Computed values

Compound	Symmetry	Case	Theory	Remark	Result
gas-phase dissociative electron attachment e⁻ + Y(NMe2)2(OH) → Y(NMe2)2 + OH⁻	-	-	r2SCAN-D4//ωB97X-D3(BJ)	not checked against measurements	thermodynamic threshold energy at 0 K 3.58 eV
hydroxylated α-Al2O3(0001), with 15.3 bridging OH per nm²	-	reaction O-H* + Al(OMe)3 → O-Al(OMe)2* + MeOH (first ligand exchange), 1.37 nm² cell	r2SCAN+rVV10	-	TS bond length of the new H-O bond 1.66 Å; TS bond length of the new Al-O bond 1.80 Å; saddle-point distance R(O···H) of the bond broken in the reaction 1.00 Å; saddle-point distance R(Al···O) of the bond broken in the reaction 1.75 Å; lower limit of the transition-state imaginary vibrational frequency 929 cm^-1
*OOH → *O2 + *H over Pt(111)	-	-	RPBE//rev-vdW-DF2	not checked against measurements	ΔrE for separately adsorbed species 0.16 eV
cubic Mo (molybdenum)	Im-3m	substitutional-interstitial Mg-N pair (Mg on the Mo site), separated by 3.51 Å, 2 host atoms adjacent to both, 6 Mo around N, 108-site supercell	RPBE on rescaled r2SCAN geometries	not checked against measurements; the interaction reaches far, so further shells and periodic images may matter	pair binding energy (positive when binding is favorable) 0.232 eV
a-In–Ga–Zn–O with cation ratio In:Ga:Zn = 1:2:1	-	O atom (bonded to 2 In, 1 Ga and 1 Zn; to 2 In and 1 Ga without the defect; 3.29 Å from the defect) at interstitial H (charge -1; as a hydroxyl; nearest metals Ga at 2.3 Å, Ga at 2.4 Å, In at 2.5 Å, Ga at 2.6 Å and In at 2.9 Å)	LAK on r2SCAN geometries	such values missed their lab check; a learned potential made the glass; metals trap two of the electrons, and in HSE06 such forms are almost never as stable as charge +1; includes a lasting rearrangement of the glass	nuclear quadrupole coupling constant C_Q of ¹⁷O -3.23 MHz
borophosphosilicate glass with three B and two P to 14 Si (modelled as Si28B6P4O75)	-	reaction P=O + HCl → P(Cl)-OH of one molecule with one P=O bond, at one 1.45 Å bond picked for a low transition state, with the attacked P bonded to 4 O, and the double bond's O to 1 P	r2SCAN+rVV10	this method missed its lab check on reaction energies; the glass is a bond-switching model	ΔEr with respect to the isolated gas molecule and the empty glass host (exothermic if < 0) 0.29 eV
α-quartz silicon dioxide	-	defect pair of C replacing Si and an O vacancy, overall spin moment 0 μB when the defect charge is +2, 1 μB when it is +1, metastable arrangement when it is +1	HISS	one charge is never the lowest (negative U); an unsure charge correction; such values missed their lab check	reorganization energy in charge state +2, from the optimized geometry of charge state +1 2.81 eV; S (q = +2, from the q = +1 geometry) 48; effective vibrational quantum ħΩ at charge +2 along the generalized coordinate Q between charge states +2 and +1 55 meV; reorganization energy in charge state +1, from the optimized geometry of charge state +2 2.11 eV; S (q = +1, from the q = +2 geometry) 31; effective vibrational quantum ħΩ at charge +1 along the generalized coordinate Q between charge states +2 and +1 63 meV
thermal ALD of Ir on Ir(100) from Ir(EtCp)(chd), then NH3	-	doses: 10 Pa for 2 s then 100 Pa for 10 s, with 5 s purges, chd: 1,3-cyclohexadiene	a mean-field microkinetic model on r2SCAN+rVV10//rev-vdW-DF2 (worse than guessing on published processes)	this model missed its lab check; the model has no sink for the precursor's carbon, so any that stays limits growth	lower limit of the ALD temperature window (scanned from 50 to 400 °C) 400 °C
wurtzite GaN	P63mc	As on N's site next to a vacancy of N, net spin 0 μB at charge +3 and 1 μB at charge +2, in a metastable form at charge +2	DD-r2SCAN	one charge is never the lowest (negative U); from an extrapolated curve; such barriers missed their lab check, and real ones can be far lower	classical electron capture barrier at charge +3 from the configuration coordinate diagram 1.34 eV
(10-10) face of AlN with one F adsorbed on each topmost Al site and one H on each topmost N site	-	etch step *AlF + *N + HF(g) + H2O(g) → *AlF-F + *N-H + H2O(g), where F is shared with Al (HF splitting its H-F bond over AlF and N, with H2O as the proton's relay), A_cell = 0.93 nm²	rev-vdW-DF2//r2SCAN+rVV10	not checked against measurements; a better way to the gas may need less	ΔE_overall (maximum of later-state minus earlier-state energy, incl. desorption) 2.64 eV
Al(CH3)F* dissociation into AlF* and CH3* on Rh(100)	-	-	RPBE//rev-vdW-DF2	this method puts whole depositions too far uphill	ΔrE for separately adsorbed species -0.67 eV
2H-MoS2 (P63/mmc) with N on 1.56% of the S sites (5.8×10²⁰ cm⁻³)	-	bulk layered crystal, periodic array of neutral dopants, at the undoped r2SCAN+rVV10 lattice, no spin-orbit coupling	r2SCAN on r2SCAN+rVV10 geometries	the same calculation in HSE06 missed its lab check	calculated ΔEg (undoped host, same hole density, jellium background) 0.007 eV; conductivity effective mass of the undoped host with an equal hole concentration in jellium 0.848 mₑ; bare plasma frequency ωp of the pristine host at equal hole density in a uniform neutralising background 0.968 eV
monoclinic P21/c Hf0.25Zr0.75O2 with 12.5% cation-site Sc doping and 3.12% of O sites vacant for charge compensation	-	no applied stress, one SQS realization with cell contents Zr21Hf7Sc4O62	HSE06	not checked against measurements	ε∞ (mean) 4.34
(-111)-oriented monoclinic HfO2 after surface hydroxylation (2.3 × 10¹⁴ terminal and 2.3 × 10¹⁴ bridging OH groups/cm²)	-	C atom (in C10H14IrO4; bonded to H and 2 C; one of 2 alike) of the adsorbed product of the step O-H* + Ir(acac)3 → O-Ir(acac)2* + Hacac, areal coverage of 0.76 per square nanometer	r2SCAN ΔSCF on r2SCAN+rVV10 geometries	not checked against measurements; the product may have lower forms	core-level C 1s binding-energy shift (relative to C bonded to H and 2 C in gaseous Ir(acac)3) 0.13 eV; initial-state part of the C 1s shift (relative to C bonded to H and 2 C in gaseous Ir(acac)3) 0.94 eV; final-state (screening) part of the C 1s shift (relative to C bonded to H and 2 C in gaseous Ir(acac)3) -0.81 eV
4H-carborundum	P6_3mc	Y replacing Si, at the k site of Si, total magnetic moment 0 μ_B for q = +1 and 1 μ_B for q = 0	r2SCAN	the spin is unsure; may be a broken-symmetry spin state; one charge would lose its carrier to a band; such values missed their lab check	reorganization energy in charge state +1, from the optimized geometry of charge state 0 0.22 eV; S (q = +1, from the q = 0 geometry) 5.0; effective vibrational quantum ħΩ at charge +1 along the generalized coordinate Q between charge states +1 and 0 31 meV; reorganization energy in charge state 0, from the optimized geometry of charge state +1 0.27 eV; S (q = 0, from the q = +1 geometry) 6.4; effective vibrational quantum ħΩ at charge 0 along the generalized coordinate Q between charge states +1 and 0 31 meV
diamond-cubic germanium	Fd-3m	defect pair of a F interstitial defect and an O interstitial defect, at the measured lattice, charge +1, Cs symmetry, local vibrational mode: the highest of 4, an asymmetric Ge-O-Ge stretch	RPBE	-	harmonic vibrational frequency (64-site supercell, single k-point) 681 cm^-1
the gas-phase ligand exchange AlF3 + Ga(CH3)3 → Al(CH3)F2 + Ga(CH3)2F	-	-	collision-limit rate theory on PBE0-D3(BJ)//ωB97X-D3(BJ)	not checked against measurements; no saddle was found, and the real rate may be far lower; the pair may be trapped as a complex	base-10 logarithm of an upper limit to the limiting high-pressure rate constant k∞ in cm³ molecule⁻¹ s⁻¹ at 100 °C -12.5; base-10 logarithm of an upper limit to the limiting high-pressure rate constant k∞ in cm³ molecule⁻¹ s⁻¹ at 200 °C -11.6; base-10 logarithm of an upper limit to the limiting high-pressure rate constant k∞ in cm³ molecule⁻¹ s⁻¹ at 300 °C -11.0; base-10 logarithm of an upper limit to the limiting high-pressure rate constant k∞ in cm³ molecule⁻¹ s⁻¹ at 400 °C -10.6
amorphous Ga-Zn oxide (Ga:Zn = 1:2)	-	O atom (bonded to 3 Ga; 3.01 Å from the defect) at an O vacancy (charge +2; the missing O was bonded to 2 Ga and 2 Zn; nearest metals Zn at 2.1 Å, Ga at 2.5 Å, Ga at 2.6 Å, Ga at 2.6 Å and Zn at 2.7 Å)	HSE06 on r2SCAN geometries	such values missed their lab check; a learned potential made the glass	nuclear quadrupole coupling constant C_Q of ¹⁷O -5.53 MHz
one Ag atom adsorbed on the Ru(0001) slab with an applied equibiaxial tensile strain of 1.5%	-	-	r2SCAN+rVV10	this method missed its lab check on metal adatoms	adatom adsorption energy, E_ads = E(slab+atom) − E(slab) − E(atom) -3.030 eV
reactant complex of the gas-phase abstraction Sc(Me-amd)3 + OH → Sc(CH3NC(CH2)NCH3)(Me-amd)2 + H2O	-	doublet; Me-amd: N,N'-dimethylacetamidinate	PBE0-D3(BJ)//ωB97X-D3(BJ)	not checked against measurements	enthalpy minus the summed enthalpies of the isolated reactants, all at 298 K -135.5 kJ/mol
β-Si3N4(0001) with 6.0 OH and 6.0 NH per nm²	-	etch step (*N)2(*NH)Si(OH) + HF(g) + NH3(g) → (*N)2(*NH)SiF + H2O(g) + NH3(g) (HF replacing OH, with NH3 as the proton's relay), 1.50 nm² cell	HSE06-D3(BJ)//r2SCAN+rVV10	r2SCAN+rVV10 missed its lab check on barriers; a higher saddle may lie on the way; a lower path may exist; the saddle covers only a later part of the step; the saddle covers only part of the step; the surface is metastable, as it has a lower form	reverse activation barrier with respect to the adsorbed final state 1.44 eV
Pca2₁ HfO2 with Mg on 6.25% and Ta on 12.5% of the cation sites	-	0 GPa, one Hf26Ta4Mg2O64 quasirandom supercell, spatially uniform +P to −P switching, tetragonal pathway	r2SCAN+rVV10	this method missed its lab check; the tetragonal structure is distorted; real films switch at far lower fields	intrinsic coercive field from max. dE/dP along the path, forward switching 14.7 MV/cm; ideal coercive field from the steepest point of the switching energy profile, backward 15.2 MV/cm
gaseous SiMe2(OiPr)	-	name: isopropoxodimethylsilicon	G0W0@ωB97X-D3(BJ)//ωB97X-D3(BJ)	not checked against measurements	binding energy of occupied level 7, counted from the highest, with levels of like energy grouped 13.0 eV; binding energy of occupied level 8, counted from the highest, with levels of like energy grouped 13.3 eV; binding energy of occupied level 9, counted from the highest, with levels of like energy grouped 13.9 eV; binding energy of occupied level 10, counted from the highest, with levels of like energy grouped 14.3 eV; binding energy of occupied level 11, counted from the highest, with levels of like energy grouped 14.5 eV; binding energy of occupied level 12, counted from the highest, with levels of like energy grouped 14.9 eV
dissociation step [Ba(H3SiO4)(H2O)8]⁺ = [Ba(H2SiO4)(H2O)8] + H⁺ (aqueous)	-	ligand, in any protonation state: silicate	PBE0-D3(BJ)/SMD//B3LYP-D4 with 12 explicit outer waters	the same calculation in ωB97M-V/SMD missed its lab check; the method's mean absolute error on like measurements is 2.2 log units	pKa (25 °C) 8.1
gas-phase dissociative electron attachment e⁻ + VH(vinyl)3 → V(vinyl)3⁻ (rearranged) + H	-	-	B2GP-PLYP-D3(BJ)//ωB97X-D3(BJ)	not checked against measurements	thermodynamic threshold energy at 0 K 0.95 eV
hexagonal ZrB2 (zirconium boride)	P6/mmm	interstitial Fe diffusion	RPBE on r2SCAN geometries	not checked against measurements; may not be converged with the cell's size	solution energy at the highest saddle point, relative to bulk Fe 8.31 eV
a-In–Ga–Zn–O with cation ratio In:Ga:Zn = 4:1:1	-	In atom (bonded to 5 O; 3.90 Å from the defect) at an O vacancy with one H 2.9 Å away (charge -1; as H on metal; the missing O was bonded to 3 In and 1 Zn; the metals nearest to the vacant site are In at 1.9 Å, In at 2.1 Å, Zn at 2.2 Å, In at 2.2 Å and In at 3.6 Å)	HSE06 on r2SCAN geometries	such values missed their lab check, which had only other elements; a learned potential made the glass; it may ionize in a larger cell; metals trap two of the electrons, and in HSE06 such forms are almost never as stable as charge +1	¹¹⁵In quadrupolar coupling constant C_Q -232 MHz
ZrO2:Sn (Pca2₁, Sn on 6.25% of cation sites)	-	biaxially strained (-2%) (111) film, one Zr30Sn2O64 special quasi-random supercell, monodomain state, direction 1 the long axis and direction 3 the polar axis, with P measured from fluorite	PBEsol	not checked against measurements	e33 -2.19 C/m²; e31 -1.46 C/m²; e32 -1.98 C/m²; e15 -0.19 C/m²; e24 0.73 C/m²
hexagonal La2O3	P-3m1	Y on La's site, charge -1, spin 1/2, about Cs symmetry, nucleus: La with 7 O at 2.35 to 2.83 Å, 3.83 Å from the atom with the most spin, mean of 2 alike	DD-PBE0 on HSE06 geometries	hardly checked against measurements for such a metal; the defect's images may have set the spin's place; the orbital term is left out, and may be large; the isotropic part lacks core polarization	isotropic hyperfine constant a_iso of ¹³⁹La -9.55 MHz; ¹³⁹La dipolar hyperfine term A_dip (A∥ = A_iso + 2A_dip) 4.03 MHz
carbon vacancy close to the interface between a SiO2 overlayer and 4H-SiC(11-20)	-	2.3 Å into the 4H-SiC from interface 1, at a site bonded to 4 Si, Fermi level at the VBM of 4H-SiC, against graphite	HSE06	one site in one model; involves a charge that breaks a bond of the interface's own; not checked against measurements	formation energy, charge state -1 5.42 eV; formation energy, charge state -2 8.52 eV
O adatoms on Al-terminated D023-ZrAl3(110)	-	slab cell with a surface area of 1.47 nm²	rev-vdW-DF2	not checked against measurements; the surface itself rearranges; at best metastable in rev-vdW-DF2; lies above a mixture of thinner and denser layers in rev-vdW-DF2	E_f per adsorbate at 10.2 nm⁻² (average, referenced to O2(g)) -4.36 eV; E_f per adsorbate at 14.3 nm⁻² (average, referenced to O2(g)) -4.41 eV
monoclinic (P21/c) HfO2 with La on 12.5% of the cation sites and F on 6.25% of the anion sites	-	stress-free, one quasi-random Hf28La4O60F4 cell	HSE06	not checked against measurements	calculated Eg (counting any defect levels) 5.96 eV